Calculated properties

* amorphous multicomponent oxide with In, Ga and Zn cations in a mole ratio of 1:4:1, O atom (neighbours Ga at 1.85 Å (which has 5 O), Ga at 1.93 Å (6 O), In at 2.31 Å (5 O); 2.59 Å from the defect) at interstitial H (charge -1; as H on metal; nearest metals In at 1.9 Å, In at 2.0 Å, Zn at 2.8 Å, In at 2.9 Å and Ga at 3.2 Å): r2SCAN ΔSCF (remark: not checked against measurements; a learned potential made the glass; usually not the lowest form at this charge; without the cell's charged background, about 0.2 eV higher per unit of positive charge) O 1s core-level binding energy shift relative to the O average in the defect-free film -1.05 eV
* SiO<sub>2</sub>(101) (α-cristobalite, single SiOH: 4.9 nm⁻²), O atom (in Cl3H2Hf2O3; bonded to H and 2 Hf) of the adsorbed product of the step Hf-O-H* + HfCl4 → Hf-O-HfCl3* + HCl (earlier: HfCl4 binds at O-H and loses Cl as HCl, then H2O replaces the grafted group's Cl with OH, releasing HCl (three times)), adsorbed at an areal density of 0.61/nm²: PBEsol ΔSCF on r2SCAN+rVV10 geometries (remark: not checked against measurements; the product may have lower forms) ΔBE(O 1s) vs. gas-phase H<sub>2</sub>O (reference O bonded to 2 H) -1.38 eV
* fluorinated monoclinic HfO2(-111), with 18.3 F per nm², O atom (bonded to H and C; donating an H bond to F) of intact adsorbed HCOOH, coverage 0.76 per nm²: HSE06 ΔSCF on r2SCAN+rVV10 geometries (remark: not checked against measurements; the surface is metastable, as it has a lower form; a bond of the surface opens) O 1s core-electron binding energy shift (ΔCEBE) relative to the O with bonded neighbours H and C in HCOOH vapour 0.27 eV
* a-InGaZnO<sub>4</sub> at a low density of 5.53 g/cm³, O atom (of a hydroxyl; neighbours Ga at 1.94 Å (which has 4 O), Zn at 2.00 Å (4 O), In at 2.34 Å (5 O); H at 1.005 Å; 1.0 Å from the defect) at an O vacancy holding two H (charge +2; as one H on metal and a hydroxyl; the missing O was bonded to 2 In and 1 Zn; nearest metals In at 2.1 Å, In at 2.1 Å, Zn at 2.6 Å, Zn at 3.6 Å and Zn at 3.6 Å): LAK ΔSCF on r2SCAN geometries (remark: a learned potential made the glass; without the cell's charged background, about 0.2 eV higher per unit of positive charge) O 1s core-level binding energy shift relative to the O average in the defect-free film 2.49 eV
* interface model of monoclinic HfO<sub>2</sub>(001) on a-SiO<sub>2</sub>, O atom (bonded to 2 Si at 1.63 to 1.64 Å with an angle of 134°; 5.4 Å from the defect's centre; 3.6 Å into the amorphous SiO2 from the interface) at an O vacancy (charge 0; 0.5 Å into the monoclinic HfO2 from the interface) in a stack: PBEsol ΔSCF on HSE06 geometries (remark: atoms' shifts narrowly missed their lab check; one small model of the interface) ΔBE (O 1s, same atom, with defect minus without) -0.23 eV, initial-state contribution to the O 1s core-level shift relative to the same atom without the defect -0.24 eV, final-state (screening) contribution to the O 1s binding energy shift relative to the same atom in the defect-free structure 0.01 eV
* hydroxylated α-Al<sub>2</sub>O<sub>3</sub>(0001) (15.3 bridging OH/nm²), O atom (in AlClHO; bonded to H and Al; accepting an H bond from O) of the adsorbed product of the step O-AlCl2* + H2O → O-AlCl(OH)* + HCl (earlier: AlCl3 monomer binds at O-H and loses Cl as HCl), adsorbed at an areal density of 0.73/nm²: r2SCAN ΔSCF on r2SCAN+rVV10 geometries (remark: not checked against measurements; the product may have lower forms) ΔBE(O 1s) vs. gas-phase H<sub>2</sub>O (reference O bonded to 2 H) -4.65 eV, initial-state contribution to the O 1s core-level shift relative to O bonded to 2 H in gas-phase H<sub>2</sub>O -2.24 eV, screening term in ΔE<sub>B</sub>(O 1s) relative to O bound to 2 H in H<sub>2</sub>O(g) -2.41 eV
* SiO2 on Si(001), O atom (bonded to 2 Si at 1.62 to 1.63 Å with an angle of 148°; 2.0 Å from the defect's centre; 0.7 Å into the Si from the interface) at a Si dangling bond (backed by two Si and one O) with added F (charge 0; 0.7 Å into the Si from the interface) in a stack: r2SCAN ΔSCF on HSE06 geometries (remark: atoms' shifts narrowly missed their lab check; one small model of the interface; includes this model's interface dipole) E<sub>B</sub> − ⟨E<sub>B</sub>⟩ for O 1s (average taken inside the amorphous SiO<sub>2</sub> without the defect) -1.30 eV
* amorphous In-Ga-Zn oxide (In:Ga:Zn = 4:2:3), O atom (neighbours Ga at 1.86 Å (which has 4 O), In at 2.18 Å (6 O), In at 2.18 Å (6 O)), defect-free, quenched sample 5: r2SCAN ΔSCF (remark: not checked against measurements; a learned potential made the glass) O 1s core-level binding energy shift relative to the O average in the defect-free film 0.22 eV
* bare Mo(110), O atom (bonded to C, and to Mo of the surface) of intact adsorbed RuCpEt(CO)2, coverage 0.89 per nm²: PBEsol ΔSCF on r2SCAN+rVV10 geometries (remark: not checked against measurements) core-level O 1s binding-energy shift (relative to O bonded to C in gaseous RuCpEt(CO)2, after adding the adsorbate-free surface's work function) -3.02 eV
* amorphous multicomponent oxide with In, Ga and Zn cations in a mole ratio of 1:2:1, O atom (neighbours Ga at 1.87 Å (which has 4 O), In at 2.05 Å (4 O), In at 2.22 Å (6 O); 2.31 Å from the defect) at an O vacancy holding one H (charge +1; as H on metal; the missing O was bonded to 3 In and 1 Ga; nearest metals In at 1.9 Å, In at 2.5 Å, In at 2.6 Å, Ga at 2.7 Å and Zn at 3.0 Å): r2SCAN ΔSCF (remark: not checked against measurements; a learned potential made the glass; includes a lasting rearrangement of the glass; without the cell's charged background, about 0.2 eV higher per unit of positive charge) O 1s core-level binding energy shift relative to the O average in the defect-free film 0.22 eV
* amorphous oxide of Ga and Zn in the atomic ratio 1:1, O atom (neighbours Ga at 1.86 Å (which has 4 O), Ga at 1.89 Å (4 O), Zn at 1.96 Å (4 O); 3.16 Å from the defect) at an O vacancy (charge +2; the missing O was bonded to 2 Ga and 1 Zn; nearest metals Zn at 2.7 Å, Ga at 2.7 Å, Ga at 3.1 Å, Zn at 3.7 Å and Ga at 3.8 Å): r2SCAN ΔSCF (remark: not checked against measurements; a learned potential made the glass; without the cell's charged background, about 0.2 eV higher per unit of positive charge) O 1s core-level binding energy shift relative to the O average in the defect-free film 0.68 eV
* TiN(111)/o-Hf<sub>0.5</sub>Zr<sub>0.5</sub>O<sub>2</sub>/TiN(111) capacitor, O atom (bonded to 3 Ti at 1.99 to 2.13 Å and 1 Zr at 2.03 Å; 1.1 Å outside the electrode's outer plane that the polarization points towards) in a stack: r2SCAN ΔSCF (remark: atoms' shifts narrowly missed their lab check; one small model of the interface; the stack's own moments are left out; the shift's zero is unsure by a few tenths of an eV) O 1s photoelectron peak shift in binding energy, zeroed at the mean line 3 to 5.5 Å into the orthorhombic Hf<sub>0.5</sub>Zr<sub>0.5</sub>O<sub>2</sub> from the metal -0.49 eV